crystal & space group & functional & colour CIELAB (L*) & colour CIELAB (a*) & colour CIELAB (b*) & colour CIELAB (C*) \\
\hline
NiAlSi & Pnma & DFT (r2SCAN) & 62 & 4 & -16 & 16 \\
Ca₂AuGa₃ & Fmmm, #69 & DFT (r2SCAN) & 84 & -5 & 16 & 17 \\
Sr₂Cu₇ & R3̄m, #166 & DFT (r2SCAN) & 82 & 5 & 6 & 7 \\
Nb₂PdSe₂S₄ & C2/m, #12 & r²SCAN+rVV10 & 66 & 1 & -2 & 3 \\
Ag2AsS3 & Imm2 & DFT (r2SCAN) & 57 & 2 & -3 & 3 \\
RbCuScSe₃ & P2₁/m, #11 & r²SCAN+rVV10 & 49 & -3 & -12 & 12 \\
Y₄Ni₂Ge₄Bi & C2/m, #12 & DFT (r2SCAN) & 75 & 1 & 5 & 5 \\
Ca₂LaIn₃ & Cmmm, #65 & DFT (r2SCAN) & 82 & 1 & 1 & 1 \\
HoRh₂B₂C & I4/mmm, #139 & DFT (r2SCAN) & 76 & 0.00 & -1 & 1 \\
Sr₃MgAl₈ & R3m, #160 & DFT (r2SCAN) & 83 & -1 & 0.00 & 1 \\
Zr2NbGe2 & P4/mbm & DFT (r2SCAN) & 73 & 3 & 1 & 3 \\
Sc₄AgIn₃ & P4/mmm, #123 & DFT (r2SCAN) & 76 & -1 & 0.00 & 1 \\
Pd₆ZnBi & P4/mmm, #123 & DFT (r2SCAN) & 85 & 0.00 & 1 & 1 \\
Cu₇Si₂ & P3̄m1, #164 & DFT (r2SCAN) & 70 & 2 & -10 & 10 \\
SrPd₂Al₅ & Immm, #71 & DFT (r2SCAN) & 78 & 1 & -3 & 3 \\
SrSn2 & Fd-3m & DFT (r2SCAN) & 87 & 2 & 18 & 18 \\
ScRh4 & I4/m & DFT (r2SCAN) & 87 & 1 & -2 & 2 \\
LaBN & Cmcm, #63 & DFT (r2SCAN) & 63 & 3 & 8 & 9 \\
SrRh₂Sb₂ & I4/mmm, #139 & DFT (r2SCAN) & 73 & 1 & 6 & 6 \\
Ba2Pd3Ag & R-3m & DFT (r2SCAN) & 73 & 3 & -4 & 5 \\
MgRhAs & P-62m & DFT (r2SCAN) & 71 & 7 & 4 & 9 \\
Y2Ga3Al3 & Pmmm & DFT (r2SCAN) & 86 & -2 & -1 & 2 \\
LaZn2Si2 & P4/mmm & DFT (r2SCAN) & 80 & 0.00 & 0.00 & 0.00 \\
YMn₂Ga₂C & P4/mmm, #123 & DFT (r2SCAN) & 78 & 0.00 & 7 & 7 \\
DyRu₂P₂ & I4/mmm, #139 & DFT (r2SCAN) & 73 & 1 & 5 & 5 \\
ZrIr2Si2 & I4/mmm & DFT (r2SCAN) & 75 & 1 & 7 & 7 \\
Ba₂Pt₄ZnSb₃ & P4̄m2, #115 & DFT (r2SCAN) & 78 & -2 & 14 & 14 \\
Y₂Pd₂Sn & Immm, #71 & DFT (r2SCAN) & 76 & 2 & 13 & 13 \\
Zr₄Ni₃Al₁₆ & P4/mmm, #123 & DFT (r2SCAN) & 77 & 0.00 & 0.00 & 0.00 \\
Sr₃CaRh & C222₁, #20 & r²SCAN+rVV10 & 77 & 1 & 6 & 6 \\
Zr₃Ru₂Ir & P4/mmm, #123 & DFT (r2SCAN) & 74 & 3 & 1 & 3 \\
GdMnSi & P4/nmm, #129 & DFT (r2SCAN) & 74 & -1 & 2 & 2 \\